formula, symmetry, system, theory, remark, result
tetragonal ordered Na2S0.5Se0.5, P4/mmm, -1% biaxial strain parallel to (001), LDA, -, energy difference ΔE with respect to the unstrained lattice 0.713 meV/atom; direction-averaged in-plane stress σip (positive for tension) -0.623 GPa
monoclinic ordered PtGe0.25Si0.75, Pm, [010] axis strained uniaxially by -0.5%, MACE-MPA-0 (machine-learned potential), -, energy difference ΔE with respect to the unstrained lattice 0.155 meV/atom; σ_uniaxial (tensile > 0) -0.630 GPa
CsCl-type CoSi, Pm-3m, "+3.6% biaxial strain in the (111) plane, other dimensions held", PET-OMat-S (machine-learned potential), -, energy difference ΔE with respect to the unstrained lattice 35.51 meV/atom; direction-averaged in-plane stress σip (positive for tension) 13.45 GPa
monoclinic Cs3Cu8Se6, C2/m, +1% biaxial strain parallel to (001), PET-OMat-S (machine-learned potential), -, energy difference ΔE with respect to the unstrained lattice 1.006 meV/atom; direction-averaged in-plane stress σip (positive for tension) 0.692 GPa
tetragonal CoPtNi2Al4, I4/mmm, -1% biaxial strain parallel to (001), EAM (force field), -, energy difference ΔE with respect to the unstrained lattice 0.090 meV/atom; direction-averaged in-plane stress σip (positive for tension) -0.110 GPa
InAl3P2As2, Pmm2, "+3% biaxial strain in the (010) plane, other dimensions held", GFN1-xTB (tight binding), -, energy difference ΔE with respect to the unstrained lattice 18.05 meV/atom; direction-averaged in-plane stress σip (positive for tension) 4.014 GPa
orthorhombic TiSiO4 (titanium orthosilicate), Pnc2, -3% biaxial strain parallel to (001), rigid-ion Morse (force field), doubtful: it relaxed to a cell whose proportions differ from the given one's by over 8%, energy difference ΔE with respect to the unstrained lattice 27.48 meV/atom; direction-averaged in-plane stress σip (positive for tension) -15.02 GPa
trigonal HfTa3C2N2, P3m1, [0001] axis strained uniaxially by -0.8%, SevenNet-l3i5 (machine-learned potential), -, energy difference ΔE with respect to the unstrained lattice 0.825 meV/atom; σ_uniaxial (tensile > 0) -2.746 GPa
cubic Zr4Co7Ge6, Im-3m, "uniaxial [110] strain of +1%, laterally clamped", PET-OMAD-S (machine-learned potential), -, energy difference ΔE with respect to the unstrained lattice 1.355 meV/atom; σ_uniaxial (tensile > 0) 3.091 GPa
trigonal WSeS (tungsten sulfide selenide), P-3m1, [1-100] axis strained uniaxially by +2.4%, PET-OMat-S+D3(BJ) (machine-learned potential), -, energy difference ΔE with respect to the unstrained lattice 6.411 meV/atom; σ_uniaxial (tensile > 0) 4.529 GPa
CdZn3S2Te2, P-4m2, -1.6% biaxial strain in the (001) plane, CHGNet 0.3.0 (machine-learned potential), doubtful: it relaxed to a cell whose proportions differ from the given one's by over 8%, energy difference ΔE with respect to the unstrained lattice 1.484 meV/atom; direction-averaged in-plane stress σip (positive for tension) -0.540 GPa
rhombohedral ordered Hf0.6Zr0.4C, R-3m, [0001] axis strained uniaxially by +1%, PET-OMat-S (machine-learned potential), -, energy difference ΔE with respect to the unstrained lattice 1.469 meV/atom; σ_uniaxial (tensile > 0) 3.705 GPa
In2Al3P2As3, Cm, +2.4% uniaxial strain along [001], PET-OMAD-S (machine-learned potential), -, energy difference ΔE with respect to the unstrained lattice 4.395 meV/atom; σ_uniaxial (tensile > 0) 2.512 GPa
GeSb2Te4 (GST-124), -, "ultrathin sheet, -1% in-plane uniaxial strain perpendicular to the shortest lattice vector", PET-OMAD-S (machine-learned potential), -, energy difference ΔE with respect to the unstrained lattice 0.332 meV/atom; uniaxial stress (tension positive) -0.496 N/m
hexagonal Ba3SrNb2O9, P6_3/mmc, -0.75% biaxial strain parallel to (0001), r²SCAN, -, energy difference ΔE with respect to the unstrained lattice 1.231 meV/atom; direction-averaged in-plane stress σip (positive for tension) -1.361 GPa
HfSnSe4, -, "ultrathin sheet, +1% in-plane biaxial strain", CHGNet 0.3.0 (machine-learned potential), -, energy difference ΔE with respect to the unstrained lattice 0.622 meV/atom; avg. in-plane σ2D (tension > 0) 0.237 N/m